Simulation summary

Y3RhIn2Al3 (P-62m) / PBEsol / modulus of rigidity (Hill average) 55.63 GPa / E_VRH 137.2 GPa / second-order elastic constant C11 141.1 GPa / second-order elastic constant C12 45.80 GPa / second-order elastic constant C13 62.52 GPa / second-order elastic constant C33 149.1 GPa
CaFeCoSi2 (I-4m2) / rVV10 / atomic volume 15 Å3/atom
MnCuZn6 (P4/mmm), +1% biaxial strain parallel to (001) / r2SCAN (remark: without LO-TO splitting) / maximum zone-center phonon frequency (no LO-TO splitting) 222 cm-1
Ca8Cd3Ag (P422), using the Ca8Zn3Ag cell parameters / r2SCAN / computed bandgap 0.0 eV